First-principles data

Formula & Symmetry & Case & Functional & Result \\
\hline
AgTiTeO6 & C2/c & - & r2SCAN and HSE06 & ε(0) 14.6 \\
CoGeF6 & R-3 & - & HSE06 & high-frequency dielectric constant 2.19; index of refraction (n) 1.48; birefringence Δn 0.008; sub-bandgap reflectance 0.038; electronic polarizability α$_{e}$ 6.45 Å³ per formula unit \\
triclinic VSrO$_{3}$ & P$\bar{1}$, #2 & T/K = 600 & r2SCAN+U & phononic part of the thermal conductivity for heat flow along the crystallographic a axis 1.9 W m-1 K-1; κ$_{lat}$ (b axis) 1.3 W m-1 K-1; κ$_{ph}$ ∥ c 1.3 W m-1 K-1 \\
CaPbO3 & Pnma & electrons & HSE06 + spin-orbit coupling & thermoelectric power at 900 K and a carrier density of 1e+18 cm⁻³ -527 μV/K; thermoelectric power at 900 K and a carrier density of 1e+19 cm⁻³ -330 μV/K; thermoelectric power at 900 K and a carrier density of 1e+20 cm⁻³ -151 μV/K \\